Calculated properties

At the r2SCAN level, Y3Zn2Ga (P-3m1) (+2.4% biaxial strain in the (0001) plane, other dimensions held) shows a mean NN distance of 3.040 angstrom, a shortest Y–neighbor distance in the first coordination shell of 3.014 angstrom and a longest Y–X distance (X = first-shell neighbor) of 3.630 angstrom.
At the PBEsol level, Fe3CoMnNi (P4mm) (on the lattice of Fe3CoPdNi) shows a mean NN distance of 2.477 angstrom and a ⟨d_NN⟩ (Mn site, 14-fold coordination) of 2.648 angstrom.
At the PBEsol level, BaVNiAs₂ (I4̄m2) (magnetic ordering: 120° spiral) shows a mean NN distance of 2.593 angstrom.
At the r2SCAN+rVV10 level, CdGe₂ZnO₄ (Imm2) (lattice parameters set to CdSn₂ZnO₄ values) shows a mean NN distance of 2.081 angstrom and a ⟨d_NN⟩ (Ge site, 4-fold coordination) of 2.073 angstrom.
At the HSE06+D3 level, rhombohedral Se (R-3) (remark: doubtful: two programs disagree under rev-vdW-DF2) shows a mean NN distance of 2.344 angstrom, a shortest Se–neighbor distance in the first coordination shell of 2.344 angstrom and a longest Se–X distance (X = first-shell neighbor) of 2.344 angstrom.
According to r2SCAN+D3(BJ), VTi₂Pt₂S₁₀ (P3̄m1) (lattice parameters set to VSn₂Pt₂S₁₀ values) has a mean NN distance of 2.424 angstrom and a ⟨d_NN⟩ (Ti site, 6-fold coordination) of 2.455 angstrom.
At the r2SCAN level, ordered In₀.₂Ga₀.₈Sb (Imm2) (lattice parameters set to InAl₄Sb₅ values) shows a mean NN distance of 2.684 angstrom and a ⟨d_NN⟩ (Ga site, 4-fold coordination) of 2.679 angstrom.
According to r2SCAN, Ag₆GeSO₈ (I4₁/amd) (biaxially strained by +1% in the (001) plane, cell otherwise fixed) has a mean NN distance of 1.867 angstrom, a shortest Ge–neighbor distance in the first coordination shell of 1.770 angstrom and a longest Ge–X distance (X = first-shell neighbor) of 1.770 angstrom.